DFT results

Compound; System; Method; Remark; Highest occupied state relative to that of the ferroelectric Pca2_1 phase (anion alignment) [eV]; CBM relative to the polar Pca21 phase's CBM, anion-aligned [eV]
non-polar Pbcn phase of ZrO2 with 6.25% of the cations replaced by Ba and 12.5% by Nb; zero stress, one Zr26Nb4Ba2O64 special quasirandom structure (SQS); HSE06 on r²SCAN+rVV10 geometries; not checked against measurements; -0.53; 0.12